ThCo₂Ni₃ (Cmmm, orthorhombic); r2SCAN; ΔEf: -0.2 eV atom⁻¹
Ba2MnRu3As4 (P4/nmm); r2SCAN; magnetization M: 0.0 μ_B/atom
FrCs₂Bi (Fm3̄m, cubic); r2SCAN+rVV10; ΔEf: -0.5 eV atom⁻¹
D022 vanadium trialuminide; PBE; bulk elastic modulus: 121 GPa
bromine(I) chloride (Cmcm, orthorhombic); HSEsol; ΔEf: 0.0 eV atom⁻¹
RhPdAs (P6̄2m, hexagonal); r2SCAN; ΔEf: -0.5 eV atom⁻¹
NaMnH₃ (P4/mmm, tetragonal); r2SCANh; V/N: 11 A^3/atom
Be₂UZrN₄ (I4̄, tetragonal); r2SCAN; max. atomic moment: 1.46 μB; volume magnetization μ0M: 0.27 T; energy advantage of parallel spin alignment over the best alternative arrangement: 6 meV per magnetic atom
YCu₂ (P6/mmm, hexagonal); PBE; magnetization M: 0.0 μ_B/atom
stannous iodide (Pnma, orthorhombic); r2SCAN+rVV10; crystal density: 5.18 g/cm3; E_hull (compound itself excluded from the hull): 17 meV per atom; cohesive energy of the solid: 2.63 eV atom⁻¹ [experiment: SnI2 (C2/m): cohesive energy = 2.27 eV per atom (heats of formation); SnI2 (monoclinic, C2/m): density = 5285 kg/m³ (298 K)]
SrAuAl₂Si (I4mm, tetragonal); PBE; crystal density: 5.90 g/cm3; E_hull (compound itself excluded from the hull): -62 meV per atom; cohesive energy of the solid: 3.76 eV atom⁻¹; Fermi-level density of states: 0.26 per eV per atom
europium(II) orthosilicate (C2/m, monoclinic); r2SCAN+rVV10; crystal density: 6.88 g/cm3; cohesive energy of the solid: 6.28 eV atom⁻¹ [experiment: Eu2SiO4 (monoclinic, P21/c): density = 6.67 g/cm³ (single crystal, 293 K)]